Within DFT (r2SCAN), a Ga atom (bonded to 4 O; to 5 O without the defect; 3.25 Å from the defect) at an O vacancy (charge 0; the missing O was bonded to 1 In and 3 Ga; nearest metals Ga at 1.6 Å, Ga at 1.7 Å, Ga at 2.3 Å, In at 2.7 Å and Ga at 3.2 Å) in non-crystalline In-Ga oxide of metal composition In:Ga = 1:2 (remark: not checked against measurements; a learned potential made the glass; with the core hole its sign may differ) is found to have a ΔEB(Ga 1s, initial state) with respect to the pristine-film Ga average of -0.06 eV and an initial-state ΔBE(Ga 1s) vs. the same atom without the defect of -0.12 eV. A Ga atom (bonded to 5 O; 3.35 Å from the defect) at interstitial H (charge +1; as a hydroxyl; nearest metals Zn at 2.5 Å, In at 2.7 Å, Zn at 2.7 Å, In at 2.8 Å and Ga at 3.1 Å) in amorphous In-Ga-Zn oxide (In:Ga:Zn = 2:3:1) was studied in DFT (r2SCAN) (remark: not checked against measurements; a learned potential made the glass; includes a lasting rearrangement of the glass; without the cell's charged background, about 0.2 eV higher per unit of positive charge; with the core hole its sign may differ), where its ΔEB(Ga 1s, initial state) with respect to the pristine-film Ga average equals 0.14 eV and its initial-state ΔBE(Ga 1s) vs. the same atom without the defect equals 0.02 eV. Within DFT (r2SCAN), a Ga atom (bonded to 5 O; 3.38 Å from the defect) at an O vacancy holding two H (charge +2; as one H on metal and a hydroxyl; the missing O was bonded to 1 In, 1 Ga and 2 Zn; nearest metals Zn at 1.9 Å, Zn at 2.0 Å, Ga at 2.2 Å, In at 2.4 Å and Ga at 3.5 Å) in amorphous multicomponent oxide with In, Ga and Zn cations in a mole ratio of 1:4:1 (remark: not checked against measurements; a learned potential made the glass; the structure isn't a minimum in HSE06; without the cell's charged background, about 0.2 eV higher per unit of positive charge; with the core hole its sign may differ) is found to have a ΔEB(Ga 1s, initial state) with respect to the pristine-film Ga average of 0.22 eV and an initial-state ΔBE(Ga 1s) vs. the same atom without the defect of 0.10 eV. Within DFT (r2SCAN), a Ga atom (bonded to 5 O; 3.50 Å from the defect) at interstitial H (charge -1; as H on metal; nearest metals Ga at 1.5 Å, Ga at 3.0 Å, Ga at 3.0 Å, Ga at 3.2 Å and Ga at 3.3 Å) in non-crystalline In-Ga oxide of metal composition In:Ga = 1:5 (remark: not checked against measurements; a learned potential made the glass; usually not the lowest form at this charge; without the cell's charged background, about 0.2 eV higher per unit of positive charge; with the core hole its sign may differ) is found to have a ΔEB(Ga 1s, initial state) with respect to the pristine-film Ga average of -0.02 eV and an initial-state ΔBE(Ga 1s) vs. the same atom without the defect of -0.12 eV.